Simulation summary

PBEsol run on AuAg3Sn4 in Pmma, #51 finished: mean density of states in a window of roughly ±0.4 eV centred on EF = 0.353 states/eV per atom
PBE+D3(BJ) run on InGaS2 in P63mc (remark: doubtful) finished: average high-frequency dielectric constant = 6.831, isotropically averaged refractive index n(λ → ∞) = 2.614
PBEsol run on VRh2Sn in I4/mmm, #139, +1% isotropic strain within the (001) plane finished: mean density of states in a window of roughly ±0.2 eV centred on EF = 0.852 states/eV per atom, average Fermi velocity = 2.238 10⁵ m/s, spin polarization P close to the Fermi level = 67.33 %, largest on-site spin moment = 1.104 μ_B, strain energy = 2.523 meV per atom, average in-plane stress (tensile positive) = 2.720 GPa
PET-OMat-S (machine-learned potential) run on WNbSi2 in R-3m finished: elastic stiffness coefficient c44 = 111.8 GPa, ν (Hill average) = 0.325, polycrystalline P-wave velocity = 5.407 km/s, aggregate shear-wave velocity VS = 2.751 km/s, θD from the mean sound velocity = 360.7 K